DFT results

ordered Ta₀.₅Nb₀.₅Al₃ (space group C2/m), (010) face, 9.6 Å film by PBE -> surface energy 1.98 J m-2
BaClBr (space group P4/nmm), (100) face, 12.3 Å film by PET-OMAD-S (machine-learned potential) -> surface energy 0.24 J m-2
Sb2AsS2 (space group C2/m), (110) surface, 3.7 Å film by revPBE+D3(BJ) (remark: doubtful: it includes the strain energy of another functional's geometry) -> surface energy 0.77 J m-2
TiRuGe (space group P4/nmm), (001) face, 18.2 Å film by PBE (remark: doubtful: it includes the strain energy of another functional's geometry) -> surface energy 0.89 J m-2
Ga5As2Sb3 (space group R3m), (11-20) surface, 6.3 Å film by PBEsol -> surface energy 0.59 J m-2
YOCl (space group P4/nmm), (101) face, 6.6 Å film by PBE (remark: doubtful: it includes the strain energy of another functional's geometry) -> surface energy 0.48 J m-2
Pt2Si (space group P-62m), (10-10) surface, 5.6 Å film by LDA (remark: doubtful: it includes the strain energy of another functional's geometry) -> surface energy 2.18 J m-2
LaNiC₂ (space group Amm2), (010) face, 9.1 Å film by vdW-DF-cx (remark: doubtful: it includes the strain energy of another functional's geometry) -> surface energy 2.09 J m-2
CrB₄ (space group Immm), (110) face, 9.7 Å film by MACE-MPA-0 (machine-learned potential) -> surface energy 2.39 J m-2
SnGeSTe (space group Cm), (010) surface, 4.2 Å film by PET-MAD-S 1.6 (machine-learned potential) -> surface energy 0.24 J m-2
face-centered cubic Au, (111) face, 7.1 Å film by PBE -> surface energy 0.69 J m-2 [experiment: Au (Fm-3m): mean surface energy = 1.4 J/m² (solid-vapor)]
antifluorite K₂Te, (111) face, 19.0 Å film by r2SCAN -> surface energy 0.16 J m-2